Computed values

electron-impact ion-pair formation from gas-phase Nb(OH)3 yielding Nb(OH)2⁺ and OH⁻ by ωB97M-V//ωB97X-D3(BJ) (remark: not checked against measurements; a ground state's spin is unsure) → E_th (thermochemical, 0 K) 9.82 eV
4H-SiC (P63mc), P on C's site next to interstitial N, 4H polytype, charge 0, on the C site with 4 Si at 1.88 to 1.90 Å by r2SCAN meta-GGA (remark: such values missed their lab check) → initial-state ΔE_B(C 1s) w.r.t. perfect crystal (one atom at r = 4.1 Å from defect center, higher-valued of 2 site types at this r) -0.07 eV
clean Si-Co-Si trilayer-terminated CoSi2(111), surface Si atom (bonded to H, 3 Co and 3 Si, and to Si of the adsorbate; 0.1 Å below the adsorbate-free surface's top heavy atom) beside reacted SiH2Cl2 (split into ClH2Si (on Co and Si) and Cl (on Co and Si)), at a coverage of 0.91/nm² by PBEsol ΔSCF on r²SCAN+rVV10 geometries (remark: its lab check passed, but had no case like this; other products may be lower) → BE(Si 2p3/2) relative to the Fermi edge with single-line experimental calibration 99.59 eV, Si 2p3/2 BE shift from the substrate signal 0.01 eV
gas-phase dissociation EtC≡CEt → CH3CHCCCH2CH3 + H, parent molecule: 3-hexyne by r²SCAN-D4//ωB97X-D3(BJ) (remark: not checked against measurements) → energy required to break the bond at T = 0 K 3.37 eV
Mo(NH2)(HI)I_ads → Mo(NH2)I_ads + HI_ads on Mo2N(001) (β phase, Mo/N surface termination) by harmonic transition-state theory on r²SCAN+rVV10//rev-vdW-DF2 (remark: the same calculation in rev-vdW-DF2 missed its lab check on barriers; the program warned about an electronic state) → log10 k_b (s⁻¹ per site, unit coverages) at 300 °C 8.9
SiHMe3 adsorbed on fluorinated monoclinic HfO2(-111), with 18.3 F per nm², 0.76 intact molecules per nm² by HSE06-D3//r²SCAN+rVV10 (remark: not checked against measurements; the surface is metastable, as it has a lower form; a bond of the surface opens) → adsorption energy E_ads (negative = exothermic) -0.98 eV
gas-phase reaction GaMe2(NHiPr) → GaMe2 + NHiPr by a collision-limit estimate on PBE0-D3(BJ) (remark: not checked against measurements) → log10 of an upper bound on the high-pressure rate constant in s⁻¹ at 200 °C -18.8, log10 of an upper bound on the high-pressure rate constant in s⁻¹ at 300 °C -12.0, log10 of an upper bound on the high-pressure rate constant in s⁻¹ at 400 °C -7.3
indium zinc oxide (amorphous, 1 In per 5 Zn), Zn atom (bonded to 4 O at 1.99 to 2.09 Å), quenched sample no. 1, free of defects by LAK on r²SCAN geometries (remark: such values missed their lab check; a learned potential made the glass) → ⁶⁷Zn quadrupolar coupling constant C_Q 29.1 MHz
zinc-blende ZnS(110), with one H2S for each top Zn, a third of them split into SH and H, band of the wag of SH2 bonded to Zn (mixed with the bend of SH bonded to Zn; rock of SH2 bonded to Zn; the higher in wavenumber of 2 such; one mode per cell), 1.2 nm² cell by DFT (PBEsol) (remark: not checked against measurements) → infrared band strength per cell for out-of-plane polarisation 0.0 km/mol
wurtzite-type GaN with magnesium substituted on 12.5% and silicon on 12.5% of the cation sites, zero stress, one Ga36Mg6Si6N48 special quasirandom structure (SQS) by r²SCAN+rVV10 → average Born dynamical charge of N transverse to the c axis -2.60 e, average cc component of the Born effective charge tensor of N -2.72 e
O vacancy occupied by a single H atom in a-InGaZnO4 by HSE06 (relaxed in HSE06) (remark: a learned potential made the glass; not checked against measurements; leaves out levels buried in the valence band; some of its traps are shallow in r2SCAN, and may ionise in a larger cell) → standard deviation over sites of the occupied Kohn-Sham defect level, charge -1 0.34 eV
gaseous Sb(SH)⁻, doublet, anion of: (sulfanyl)antimony by ωB97X-D3(BJ) → d(Sb–S) 2.451 Å
silicon–indium neutral-atom pair in isolation, spin-polarized (unrestricted), lowest state found by scalar-relativistic r²SCAN → 2M_S at R = 1.2 Å 1, 2M_S at R = 1.3 Å 1, 2M_S at R = 1.4 Å 1, 2M_S at R = 1.5 Å 1, 2M_S at R = 1.6 Å 1, 2M_S at R = 1.8 Å 1
tetragonal SrPdSn3 (I4mm, No. 107), after r2SCAN structural relaxation by LAK + Boltzmann transport with a constant mean free path (remark: the same calculation in r2SCAN missed its lab check) → 295 K Hall concentration (unsigned, from the mean Hall coefficient) 4.70 ×10²² cm⁻³, Hall mobility at 295 K divided by the mean free path in nm 0.691 cm²/Vs
SiCl2SiCl3* on Ni/Si-terminated NiSi(111) by optB88-vdW//rev-vdW-DF2 (remark: the same calculation in rev-vdW-DF2 missed its lab check) → reaction energy to form it from the gases HCl, SiH4 and H2 -5.59 eV
interstitial S inside the layer in free-standing monolayer 1T-HfS2 by HSE06 hybrid DFT (remark: the same atoms are lower as another defect; depends on the cell's size; not checked against measurements) → binding energy of the free neutral atom to the sheet (positive if bound) -0.88 eV